LiAgCu in Imm2, no. 44 by SevenNet-l3i5 (machine-learned potential) → ΔE_f -0.1 eV/atom
Zr4PdHg in P4/mmm, no. 123 by BEEF-vdW → bulk modulus B_0 108 GPa